First-principles data

| Crystal | System | Method | Remark | Partial charge of the reacting Al atom at the transition state from Bader analysis [e] | Partial charge of the reacting O atom at the transition state from Bader analysis [e] | Partial charge of the reacting Mo atom at the transition state from Bader analysis [e] | Partial charge of the reacting Cl atom at the transition state from Bader analysis [e] |
|---|---|---|---|---|---|---|---|
| amorphous Al2O3 with 7.2 OH per nm² | reaction [CHO2]* + MoO2Cl2 → Cl* + [CHO2]MoO2Cl* at a full inhibitor layer of HCOOH (bound by HCOOH + OH* → CHO2* + H2O; 4.5 per nm²), less one molecule per cell,, 1.11 nm² cell | r2SCAN+rVV10 | one patch of a glass that a learned potential made; other bonds change too; the slab has a lower form | 2.59 | -1.33 | 2.54 | -0.78 |